formula; system; theory; remark; segregation energy ΔE_seg from a bulk Ru substitutional site (negative if bound) [eV]
Sn at the (21-31) twin boundary in hcp Ru; solute on the Ru site 2.4 Å away from the interface plane, boundary area of 0.93 nm² per solute atom; r²SCAN; this method missed its lab check; -0.60